First-principles data

crystal & space group & case & theory & remark & result & experiment \\
\hline
ordered CdSe₀.₅Te₀.₅ & P3m1 & at p = 8 GPa & HSE06@PBE & - & calculated smallest direct gap 1.171 eV & - \\
rock-salt InN & Fm-3m & - & MACE-MPA-0 (machine-learned potential) & - & shear modulus (Hill average) 94.09 GPa; Young's modulus (Hill average) 238.5 GPa; elastic constant C11 275.3 GPa; elastic constant C12 118.7 GPa; elastic constant C44 106.4 GPa; Poisson's ratio (Hill average) 0.267 & - \\
ThOs2Si2 & I4/mmm & +3% uniaxial strain along [001] & TPSS & - & density of states within about 0.2 eV of the Fermi level 0.539 states/eV per atom & - \\
tetragonal calcium manganese oxide & - & - & r2SCAN meta-GGA & doubtful & mean electron mass 0.37 m_e & - \\
rutile WO2 & P42/mnm & - & r2SCAN meta-GGA & - & density of states within about 0.2 eV of the Fermi level 0.232 states/eV per atom & - \\
wurtzite ZnSe & P63mc & - & GW (G0W0 from PBEsol) & - & calculated smallest direct gap 2.357 eV & band gap 2.83 eV (wurtzite, 300 K) \\
Al1 Ga1 In2 O6 & P-6m2 & +3% [0001] uniaxial strain, lateral dimensions fixed & PBE+D4 & - & calculated band gap 1.4 eV & - \\
bismuth(III) oxybromide & Pnma & - & r2SCAN+D4 & - & hole mass (harmonic mean over directions) 1.056 m_e & - \\
ordered MgS₀.₈Se₀.₂ & I4/mmm & - & revTPSS & doubtful & mean electron mass 0.34 m_e & - \\
Ga3 In1 Se3 Te1 & P3m1 & uniaxial strain ε = +1% along [11-20] & B3LYP & doubtful: the step to a band edge, which was taken from another method's bands, may not hold here & calculated smallest direct gap 0.856 eV & - \\
LiInTe2 & R3m & - & MACE-MPA-0 (machine-learned potential) & - & bulk modulus 23 GPa & - \\
Ir2 Nb1 O8 Ru1 & Imm2 & [100]–[010] shear strain: +1.5% & DFT (PBEsol) & - & density of states within about 0.4 eV of the Fermi level 0.416 states/eV per atom; energy relative to the unstrained cell 0.195 meV/atom; shear stress 0.383 GPa & - \\